the reaction SiF4* → SiF3* + F* on Si-terminated tetragonal MoSi2(112) precovered with 7.3 Si per nm², 1.24 nm² cell; optB88-vdW//rev-vdW-DF2 (remark: the same calculation in rev-vdW-DF2 missed its lab check on clean surfaces' barriers; the search may have missed a lower arrangement of the layer); activation barrier relative to the adsorbed reactant 0.62 eV; apparent activation barrier, referenced to the gas-phase reactant 0.27 eV; change in apparent activation energy relative to the clean surface, both measured from the gas phase -0.25 eV